First-principles data

According to r2SCAN meta-GGA, Sc₃C₄(101) surface [Immm, No. 71] has a surface energy σ of 1.73 J m⁻².
According to HSE06 hybrid DFT, Cd₂OTe [I4̄2d, No. 122] has a volume per atom of 23.8 A^3/atom.
According to r²SCAN+rVV10, SnIn₃CdP₅(710) surface [C222₁, No. 20] has a surface energy σ of 0.91 J m⁻².
According to r²SCAN+rVV10, K2Ge2O3 [I213] has a ΔEf of -1.64 eV/atom.